First-principles data

DFT-PBEsol run on monoclinic SnMgSiGeN4 (Pm), 2/2 SL finished: average volume per atom = 12.6 Å^3/atom
PET-OMat-S (machine-learned potential) run on SnSeTe, ultrathin sheet (remark: doubtful: it includes the strain energy of another functional's geometry) finished: ΔEf = -0.19 eV atom⁻¹
HSE06@PBE run on wurtzite aluminum phosphide finished: calculated band gap = 2.69 eV [measured: AlP (F-43m): band gap 2.45 eV (300 K)]
DFT-PBE run on rhombohedral LiAg (R-3m), 1/1 SL finished: ρλ figure of merit for c-axis transport = 11.14 10⁻¹⁶ Ω m²
PBE+D3(BJ) run on GeScSbSe4, sheet, two layers, parallel, Se over Sc finished: adhesion energy between the two layers = 0.367 J/m²
DFT-PBEsol run on orthorhombic NbWRe2P4 (Pmm2), 1/1 SL finished: density of states within about 0.4 eV of the Fermi energy = 0.492 states/eV per atom
DFT (LDA) run on molybdenum ditelluride (MoTe2), ultrathin sheet, double layer, interlayer rotation 180°, Te at the Mo top site finished: electron affinity χ = 4.05 eV
optB86b-vdW run on WSeTe, ultrathin sheet, double layer, interlayer rotation 180°, Se at the Te top site (remark: doubtful) finished: valence band maximum below the vacuum level = 4.18 eV
DFT-r2SCAN run on Ta4GeSi7 (Imm2) finished: ΔEf = -0.33 eV atom⁻¹
HSE06+D3(BJ) run on tin disulfide (SnS2), ultrathin sheet, double layer, interlayer rotation 180°, S at the Sn top site finished: calculated band gap = 2.28 eV
optB88-vdW run on hexagonal Ni7Sn4 (P-6m2) finished: density of states within about 0.4 eV of the Fermi energy = 0.579 states/eV per atom
GW (G0W0@PBE) run on tetragonal ordered AlAs0.5P0.5 (P-4m2) finished: calculated band gap = 2.12 eV
PBE+D3(BJ) run on hafnium disulfide (HfS2), ultrathin sheet finished: electron affinity χ = 5.12 eV
DFT-PBEsol run on tetragonal SnPb (P4/mmm), 1/1 SL finished: ħω_p (directional average) = 9.299 eV, in-plane Drude plasma frequency = 9.519 eV, Drude plasma energy ħω_p along the c axis = 8.840 eV, (ρλ)_avg over directions = 8.096 10⁻¹⁶ Ω m², basal-plane resistivity scaling figure of merit (ρ0λ) = 7.791 10⁻¹⁶ Ω m², ρλ figure of merit for c-axis transport = 8.783 10⁻¹⁶ Ω m²
rSCAN run on monoclinic In3Ga3P5As (Cm), 2/2 SL (remark: doubtful: it includes the strain energy of another functional's geometry) finished: ΔEf = -0.41 eV atom⁻¹
DFT-HSE06 run on bismuth selenide (Bi2Se3), ultrathin sheet, parallel-stacked bilayer with Se directly above non-interfacial Se finished: calculated direct band gap = 0.950 eV
DFT-r2SCAN run on Zn3SSe2 (I-4m2) finished: hole effective mass mh* harmonically averaged over directions = 0.342 m₀
PET-OMAD-S (machine-learned potential) run on InGa2AlAs2P2 (Pm), 2 + 2 superlattice finished: average volume per atom = 22.8 Å^3/atom
vdW-DF-C09 run on LiAg2Ge (Fm-3m) (remark: doubtful: it includes the strain energy of another functional's geometry) finished: ΔEf = -0.17 eV atom⁻¹
PBEsol+D3 run on InGaSSe, ultrathin sheet finished: valence band maximum below the vacuum level = 5.78 eV
PBE+D3(BJ) run on triclinic ordered Hf0.5Zr0.5Cl4 (P-1), 2/2 SL (remark: doubtful) finished: electron band mass = 4.90 m₀
PET-OMat-S (machine-learned potential) run on YAl2SiGe (P-3m1), 2 + 2 superlattice finished: elastic tensor component C44 = 52.94 GPa, Poisson's ratio (Voigt–Reuss–Hill average) = 0.262, polycrystalline longitudinal sound velocity = 5.648 km/s, transverse wave speed cT in a polycrystalline solid = 3.208 km/s, θD from elastic constants = 387.4 K
DFT-r2SCAN run on orthorhombic ordered Ta0.5Nb0.5W2 (Cmmm), 1/1 SL finished: average volume per atom = 16.5 Å^3/atom
DFT (LDA) run on CuGeO2 (P3m1) finished: largest local spin magnetic moment μ_spin = 0.001 Bohr magnetons
PET-OMAD-S+D3(BJ) (machine-learned potential) run on WSTe, ultrathin sheet, 2L, parallel, top-layer S over bottom-layer Te finished: adhesion energy between the two layers = 0.733 J/m²
MACE-MPA-0 (machine-learned potential) run on TaNb3C2N2 (Pmm2), 1 + 1 superlattice finished: shear modulus (VRH average) = 153.1 GPa, aggregate Young's modulus Y (VRH) = 397.7 GPa, highest Γ-point phonon frequency of the simulation cell = 683.1 1/cm
PBEsol+D4 run on ordered In0.5Ga0.5Te, ultrathin sheet, two monolayers stacked with a 180° twist, tellurium above tellurium (remark: doubtful) finished: valence band maximum below the vacuum level = 5.03 eV
SevenNet-l3i5 (machine-learned potential) run on BaPBr (Cc) (remark: doubtful: it relaxed to a cell whose proportions differ from the given one's by over 8%) finished: B0 = 28 GPa
DFT-PBEsol run on rhombohedral Bi2ScAlO6 (R3m), 2/2 SL finished: average volume per atom = 12.7 Å^3/atom
DFT-PBE run on monoclinic ordered Hf0.5Ti0.5N (C2/m) finished: calculated band gap = 0.00 eV
DFT-PBEsol run on hexagonal BaLaSi4 (P6/mmm) finished: density of states within about 0.4 eV of the Fermi energy = 0.574 states/eV per atom
DFT (LDA) run on HfMoN2 (P-3m1) (remark: doubtful: it includes the strain energy of another functional's geometry) finished: ΔEf = -1.27 eV atom⁻¹